According to r²SCAN, OsPuMg2O8 in Cmmm has a formation energy of -2.28 eV per atom.

At the r2SCAN+rVV10 level, CsInCl4 in I41/a shows a band centre from the valence band top (filled shells, Cl 3p) of -0.85 eV.

At the r²SCAN level, U2CoS5 in C2/c shows a mean Bader charge (Co) of 0.76 e, a mean Bader charge (U) of 2.14 e and a mean Bader charge (S) of -1.01 e.

According to r²SCAN, Al2SnSe4 in Cccm has a r2SCAN gap without the coupling of 2.02 eV.

According to r2SCAN+U+rVV10, VTl2RbBr6 in R-3 has a net magnetic moment of 0.20 μB per atom.

At the r2SCAN+U level, UNa2Cs3Cl9 in P-3m1 shows a net magnetic moment of 0.13 μB per atom.

At the r²SCAN level, LaRhSe in P3m1 shows an electrons per atom (filled shells, Se 4p) of 4.3 and a band centre from the Fermi level (filled shells, Se 4p) of -4.79 eV.

According to r²SCAN, AgVAsO6 in C2/c has an elastic constant (C44) of 32.6 GPa, an elastic constant (C55) of 36.3 GPa, an elastic constant (C66) of 65.6 GPa, an elastic constant (C15) of 17.0 GPa, an elastic constant (C25) of 2.6 GPa and an elastic constant (C35) of 18.1 GPa.

According to r²SCAN, NdZnB5O10 in P21/c has a mean Bader basin volume (Nd) of 15.6 Å³, a mean Bader basin volume (Zn) of 9.4 Å³, a mean Bader basin volume (B) of 1.3 Å³ and a mean Bader basin volume (O) of 12.5 Å³.

According to r²SCAN, CaRb2F4 in I4/mmm has an electrons per atom (filled shells, Rb 4p) of 6.0, a band centre from the valence band top (filled shells, Rb 4p) of -7.24 eV, an electrons per atom (filled shells, F 2p) of 5.8 and a band centre from the valence band top (filled shells, F 2p) of -0.68 eV.

At the r²SCAN level, Be13Er in Fm-3c (remark: metallic, and in good metals electrons carry most of the heat) shows an electronic thermal conductivity by Wiedemann Franz at 300 K of 53 W/(m K), a bulk over shear modulus of 0.87, a longitudinal sound speed of 8.99 km/s, a transverse sound speed of 6.07 km/s, a mean sound speed of 6.62 km/s, a Debye temperature of 936 K and a minimum lattice thermal conductivity of 2.7 W/(m K).

According to r²SCAN, PuPO4 monazite has a nearest neighbours (P–O) of 1.53 Å and a nearest neighbours (Pu–O) of 2.41 Å.